Computed values

BAs (F$\bar{4}$3m), uniaxial tension along [100] superimposed on a constant hydrostatic pressure of 4 GPa, other stress components relaxed, stress and strain relative to the hydrostatic state by DFT-r2SCAN => interatomic distance of the most elongated B-As neighbor pair at 12.5% strain in tension 2.122 angstrom, interatomic distance of the most elongated B-As neighbor pair at 15% strain in tension 2.139 angstrom, interatomic distance of the most elongated B-As neighbor pair at 17.5% strain in tension 2.157 angstrom, interatomic distance of the most elongated B-As neighbor pair at 20% strain in tension 2.176 angstrom, interatomic distance of the most elongated B-As neighbor pair at 22.5% strain in tension 2.196 angstrom, interatomic distance of the most elongated B-As neighbor pair at 25% strain in tension 2.216 angstrom
ZrSi$_{2}$ (Cmcm), vacancy-mediated indium diffusion, replacing Si, paired with a vacancy on the Si sublattice, axis lengths c < a < b by optB86b-vdW on r²SCAN geometries (remark: not checked against measurements; activation energies built on it missed their lab check) => migration barrier within the (010) plane 0.95 eV, upper bound on the migration barrier for three-dimensional diffusion 2.29 eV, energy of the highest solute–vacancy exchange transition state above the lowest-energy solute–vacancy pair 0.46 eV
α-quartz SiO$_{2}$, Al$_{Si}$-Sn$_{Si}$ associate, μ$_{tot}$(q = +1) = 2 μB, μ$_{tot}$(q = 0) = 1 μB, q = 0 in a metastable atomic configuration by DFT-HSE06 (remark: from an extrapolated curve; such values missed their lab check) => Franck–Condon energy E$_{FC}$ in final charge state +1, from the ground-state geometry of initial charge state 0 0.96 eV, dimensionless Huang–Rhys coupling constant S for the defect relaxing in charge state +1 from its charge 0 geometry 37
Pb$_{2}$ZrTiO$_{6}$ (R3m), Sc$_{Pb}$ center, at the 3a Wyckoff position with 9 O nearest neighbours, average distance 2.77 Å by r²SCAN with HSE06 band edges (remark: a further charge may be stable; this method missed its lab check) => only thermodynamically stable charge state 1 e
MgO (Fm-3m), F on O's site next to a vacancy of Mg, charge +1, spin 1, about Cs symmetry, nucleus: Mg with 6 O at 2.00 to 2.24 Å, 4.8 Å from the atom with the most spin by DD-PBE0 on HSE06 geometries (remark: HSE06, which gave the structure, may spread the hole too far) => ²⁵Mg nuclear quadrupole coupling constant 6.01 MHz, atomic spin population (Voronoi partitioning) 0.008 electrons
breakup of an adsorbed Br$_{2}$ molecule into 2 surface-bound bromine atoms on the Si-terminated (112) face of WSi$_{2}$ in its tetragonal structure by optB88-vdW//rev-vdW-DF2 (remark: the same calculation in rev-vdW-DF2 missed its lab check; no saddle, as the path falls straight to the products; a reactant or product has no intact minimum) => highest energy on the proposed pathway, relative to the vapour-phase reactant -1.40 eV
alpha-Al$_{2}$O$_{3}$, Mo$_{Al}$ center, spin-polarized, total moment 1 μB at charge state +2 and 2 μB at charge state +1 by DFT-r2SCAN (remark: such energies were too low in their lab check) => vertical transition energy for radiative electron capture, initial charge state +2 4.37 eV, optical ionization energy (vertical) for electron detrapping from charge +1 6.59 eV, photon energy of vertical emission on hole capture at charge +1, if radiative 0.57 eV, vertical optical ionization energy, hole to the valence band, initial charge state +2 2.78 eV
[Hg(C$_{2}$O$_{4}$)(H$_{2}$O)$_{3}$] = [Hg(C$_{2}$O$_{4}$)(OH)(H$_{2}$O)]⁻ + H$_{2}$O + H⁺ in water, ligand, in any protonation state: oxalate by r²SCAN-D4/SMD//B3LYP-D4 with no outer waters and a literature proton hydration energy (remark: the same calculation in ωB97M-V/SMD missed its lab check; the method's mean absolute error on like measurements is 4.0 log units) => acid ionization constant (pK_a) at 25 °C 0.2
wurtzite GaN, Sc$_{Ga}$-N$_{i}$ associate, charge -1, atom: Sc with 5 N at 1.99 to 2.12 Å, part of the defect by PBEsol ΔSCF on r²SCAN geometries (remark: such values missed their lab check, which had only other elements) => ΔE$_{B}$(Sc 2p) relative to Sc_Ga (q = 0) -1.23 eV
layered hexagonal (held flat) AlN with As on 8.33% of the anion sites, variable-cell relaxation to zero stress, Al$_{48}$N$_{44}$As$_{4}$ supercell by DFT-r2SCAN (remark: not checked against measurements) => relative energy with respect to the wurtzite phase 352.9 meV per formula unit
SiC (P6$_{3}$mc), vanadium on the silicon sublattice at the Si core of a basal 90° Shockley partial, 4H polytype, Burgers vector 1/3⟨1-100⟩, line along ⟨11-20⟩, glide plane (0001), core structure: glide set, with the single-period reconstruction, one defect per 12.3 Å of line by DFT-r2SCAN (remark: this method missed its lab check in Si) => dislocation binding energy of the defect with charge 0, positive if attractive 1.03 eV, dislocation binding energy of the defect with charge +1, positive if attractive 0.84 eV, dislocation binding energy of the defect with charge -1, positive if attractive 1.04 eV
Al-on-Ga substitutional defect near the amorphous Al$_{2}$O$_{3}$/amorphous InGaZnO$_{4}$ heterointerface, z = 0.4 Å into a-InGaZnO$_{4}$ (z = 0 at interface 1), bonding neighbors: 4 O by DFT-HSE06 (remark: one site in one model) => net spin moment of the cell at charge 0 0.00 μ_B, shortest bond distance from the Al atom, to a neighbouring O, charge state 0 1.756 angstrom, IAO-based partial atomic charge on Al at total charge 0 1.25 e
Ta substituting for Cu at the Σ5 (310)[001] symmetric tilt grain boundary in θ-CuAl2, 1.1 solute atoms/nm² by LAK + Landauer transport (remark: the same calculation in r2SCAN missed its lab check on pure metals' clean boundaries; may include another fault beside the boundary; a lower, rearranged form isn't counted; may not be converged) => excess specific resistance relative to the clean boundary 0.287 fΩ m², Sharvin-corrected specific resistance 0.811 fΩ m², mean electron reflection probability 42.4 %, conductance per area from the Landauer formula 0.5233 ×10¹⁵ S/m²
Ga(CH$_{3}$CH)(C$_{2}$H$_{5}$)$_{2}$ + HCl abstraction channel of the gas-phase Cl + Ga(C$_{2}$H$_{5}$)$_{3}$ reaction by ωB97X-D3(BJ) => Hirshfeld charge of Ga in the first product 0.46 e, Cl-H distance (new bond, second product) 1.28 angstrom, Mayer bond order (MBO) of the newly formed Cl–H bond in the second product 0.99, Hirshfeld charge at the Cl center of the second product -0.13 e
O replacing a dangling-bond N atom whose back-bonds go to two Si and one Ga, near an interface of Si$_{3}$N$_{4}$ on polar Al$_{0.25}$Ga$_{0.75}$N, 1.4 Å into amorphous Si$_{3}$N$_{4}$ from interface 1 (metal-polar Al$_{0.25}$Ga$_{0.75}$N(0001)/Si$_{3}$N$_{4}$) by DFT-HSE06 (remark: one site in one model; a metastable level; the defect moves or rebonds away from this site; the carrier is trapped on other atoms nearby; this method missed its lab check) => (+1/0) charge transition level above the VBM of Al$_{0.25}$Ga$_{0.75}$N 1.03 eV
zinc-blende GaSb (F$\bar{4}$3m), O$_{Sb}$ center, spin-polarized, total moment 0 μB at charge state +1 and 1 μB at charge state 0 by DFT-r2SCAN (remark: one charge is never the lowest (negative U)) => configuration-coordinate difference ΔQ between the q = +1 and q = 0 equilibrium geometries 5.30 amu^½ Å, maximum atomic displacement between charge states +1 and 0 0.57 angstrom
InAlP2 (P-4m2), interstitial Mn by DFT-HSE06 (remark: a lower state may be missing; this method missed its lab check) => highest stable charge q 2 e, lowest charge state that is stable 0.00 e
Ge dangling bond bonded to two Si atoms and one Ge atom near the interface between SiO$_{2}$ and fully relaxed Si$_{0.25}$Ge$_{0.75}$(001), 0.9 Å into the Si0.25Ge0.75 from interface 1, total charge 0, reaction: Ge-H + HF → Ge-F + H2 by DFT-HSE06 (remark: one path at one site in one model; an end point may not be fully relaxed; not checked against measurements) => forward activation energy 1.86 eV, energy of the transition state relative to the final state 0.97 eV, energy difference between final and initial states, E$_{f}$ − E$_{i}$ 0.89 eV
hexagonal La$_{2}$O$_{3}$, Sb$_{La}$ center, charge -1, spin 1/2, about Cs symmetry, nucleus: O with 1 Sb at 2.16 Å and 3 La at 2.34 to 2.48 Å, 2.16 Å from the atom with the most spin, mean of 2 alike by DFT-HSE06 (remark: this charge is never the stable one) => isotropic hyperfine parameter a for ¹⁷O -26.9 MHz, electron–nuclear dipolar coupling constant T for ¹⁷O (A∥ = A$_{iso}$ + 2T) -12.6 MHz, ¹⁷O quadrupolar coupling constant C$_{Q}$ -2.50 MHz, asymmetry parameter η 0.41, atomic spin population (Voronoi partitioning) 0.092 electrons, N$_{s}$↑ − N$_{s}$↓ in the atom's PAW sphere 0.003 electrons
aqueous cleavage of the Si-Ge bond of SiH2-Ge on an edge of a ten-atom cage cut from silicon and capped with H, as on a (100) face, with Si elsewhere (a cluster model of SiGe) by F⁻, associative pathway, 3 additional explicit waters, etchant concentration 1 mol/L by ωB97M-V/SMD//B3LYP-D4 (remark: this method missed its lab check) => electronic energy of the entrance-channel complex relative to the separated-reactant asymptote -27.4 kJ mol⁻¹, electronic energy of TS1 (Si–F bond formation) relative to the isolated reactants -15.0 kJ mol⁻¹, electronic energy of intermediate 1 (adduct) referenced to the infinitely separated reactants -27.4 kJ mol⁻¹, electronic energy of the second intermediate (bond cleaved, new group on the central atom) relative to the separated reactants -15.9 kJ mol⁻¹, third-transition-state electronic energy relative to separated reactants, Si-O bond making with H transfer 28.8 kJ mol⁻¹, electronic energy of the product complex relative to the isolated reactants -72.1 kJ mol⁻¹
gaseous LaCl3(NH3), name: amminetrichlorolanthanum by binary-encounter-Bethe (BEB) theory on G0W0 levels//ωB97X-D3(BJ) (remark: not checked against measurements) => electron-impact ionization rate constant (Maxwellian EEDF, T$_{e}$ = 2 eV) 5.4e-16 m³/s, electron-impact ionization rate constant (Maxwellian EEDF, T$_{e}$ = 3 eV) 4.7e-15 m³/s, electron-impact ionization rate constant (Maxwellian EEDF, T$_{e}$ = 5 eV) 3e-14 m³/s, electron-impact ionization rate constant (Maxwellian EEDF, T$_{e}$ = 10 eV) 1.5e-13 m³/s
a regular Si-O bond near the interface of SiO2 on the polar faces of Al0.25Ga0.75N, 1.4 Å into the amorphous SiO2 from interface 2, the N face, (000-1), of Al0.25Ga0.75N against SiO2, total charge 0, reaction: Si-O + H2 → Si-H + H-O by RPBE (remark: one path at one site in one model; the bonds that change differ from those named; the reactants have a lower arrangement; the products have a lower arrangement; not checked against measurements) => energy difference between final and initial states, E$_{f}$ − E$_{i}$ 1.68 eV
Al/Cu-terminated η2-CuAl(001) slab (axes b < c < a) with adsorbed atomic C, periodic surface cell of 1.23 square nanometres by rev-vdW-DF2 (remark: the surface itself rearranges; lies above a mixture of thinner and denser layers in rev-vdW-DF2) => work function at a coverage of 2.4 per nm² 4.36 eV, layer-averaged Bader charge of the adsorbates at a surface density of 2.4 nm⁻² -2.21 e, work function at a coverage of 4.1 per nm² 4.45 eV, layer-averaged Bader charge of the adsorbates at a surface density of 4.1 nm⁻² -2.22 e, work function at a coverage of 6.5 per nm² 4.39 eV, layer-averaged Bader charge of the adsorbates at a surface density of 6.5 nm⁻² -2.24 e
the aqueous cleavage of the Al-N bond of AlCl2(H2O)-NH2 (a cluster model of AlN) by HF, 3 further explicit waters, etchant at 1 mol/L, a path on which the metal first binds the new group by B3LYP-D4/C-PCM (remark: this method missed its lab check; the metal has fewer neighbors than in many solids, so may react far more easily than its film; the metal may hold too few waters; ωB97M-V's barriers on metals are below measured ones) => increase in Gibbs energy at 25 °C across the pair of points setting the barrier in ωB97M-V 52.9 kJ mol⁻¹